TM run on Pd3 S2(10-11) surface (No. 155), 8.7 Å film finished: work function φ = 4.8 eV
r2SCAN meta-GGA run on Ge1 Mg1 Yb1(100) surface (No. 62), 10.8 Å film finished: work function φ = 2.2 eV
r2SCAN+SOC run on Nb3 Pd1(010) surface (No. 65), 8.7 Å film finished: work function φ = 4.3 eV
r2SCAN meta-GGA run on C1 Te2 Y4(001) surface (No. 12), 21.8 Å film finished: work function φ = 2.7 eV